Computed values

- triclinic C15H10ClN3O5 in P-1: r2SCAN+rVV10 electron mass (along a) 2.9 m_e, electron mass (at 10° from [01−1]) 43 m_e
- Y6CmO12 in R-3: DFT (r2SCAN) electron mass (in the ab plane) 2.7 m_e, electron mass (along c) 4.0 m_e